Simulation summary

1. Ru substituting for Co at the coincidence interface of Si-terminated CoSi2(111) with Si-terminated 3C-SiC(111), one solute atom per 1.10 nm², matched at 9:13 surface cells, rotated by 13.9°, SiC strained by 1.5% and 1.5%: DFT-r2SCAN (remark: not checked against measurements; an idealized interface, with no sites tried inside the SiC) segregation energy from a substitutional site in bulk CoSi2 (negative if bound) (most stable site) -0.78 eV